When E-phase NiSiTi(112) (spin-paired calculation) is calculated with r2SCAN, the surface energy σ is 2.37 J/m^2.

We ran the study of doping limits (r²SCAN+rVV10, against HSE06's band edges) on CdMgS4Zn2 (I-42m, #121) and found that its n-type Fermi-level limit below E_C is 0.03 eV and its Fermi-level limit for hole doping, measured upward from the top of the valence band is 0.03 eV.

When CNZr2 (P4/mmm, #123) is calculated with r2SCAN, the G is 184 GPa and the tensile modulus is 443 GPa.

When PSc2Te(10-14) (R-3m, #166) is calculated with r2SCAN, the surface energy σ is 0.61 J/m^2.

When NTiZr2 (Immm, #71) is calculated with RPBE, the RPBE adsorption energy of H is -1.01 eV, the E_ads of OH (RPBE) is -2.199 eV and the H adsorption energy minus OH adsorption energy (RPBE) is 1.19 eV.

We ran r²SCAN+rVV10 on VSb3C8N8H20F24 (P1, #1) and found that its formation energy per atom is -1.31 eV/atom.

We ran r2SCAN on ErO4P (I41/amd, #141) (remark: 4f moments left out) and found that its net magnetization is 0.00 μB/atom.

We ran r2SCAN on GeHfO4 (I41/amd, #141) and found that its G is 96 GPa and its tensile modulus is 251 GPa.